compound, space group, method, formation energy [eV/atom]
YSc3Al4Sn4, Cm, HSE06, -0.48
Cs₂TaOI₄Br, I4mm, WC, -1.75